LDA (VWN) predicts that B2NP in P-4m2 has a calculated band gap of 0.5 eV.
DFT-r2SCAN predicts that Bi2TlO4F in C2/m (on the lattice of Bi2InO4F) (remark: without LO-TO splitting) has a highest zone-center phonon of 505 cm-1.
MS-PBEl predicts that Ta4Cr3 in I4/mmm has a volume of 15 Å³/atom.
TM gives Zr4Nb2B3C in C2 a density of states within about 0.2 eV of the Fermi level of 0.672 states/eV per atom.
r2SCAN+D3(BJ) predicts that Cd3BeSe2Te2 in Pmm2 (remark: doubtful) has a static dielectric constant of 11.
LAK predicts that GaZnBa2 in P4/mmm has a formation energy of -0.3 eV/atom.
DFT-r2SCAN gives ZnSrOTe in P6_3mc (-0.75% equibiaxial strain in (10-10)) a volume of 23 Å³/atom.
DFT-PBEsol predicts that Zr3HfP2 in I4mm (using the HfTi3P2 cell parameters) has a resistivity at 300 K of 19 μΩ cm.
r2SCAN+D3(BJ) gives AuCuSb2Se4 in I-4 a hole mass (harmonic mean over directions) of 0.558 m_e.
DFT-HSE06 predicts that RuTa in P4/nmm (using the VRu cell parameters) has a calculated band gap of 0.0 eV.
DFT-r2SCAN predicts that Pb2BaO3 in Immm has a hole mass (harmonic mean over directions) of 0.400 m_e.
SevenNet-0 (machine-learned potential) gives TiCuF6 in Fm-3m a lowest optical phonon at the zone centre (negative if imaginary) of -40.86 cm⁻¹.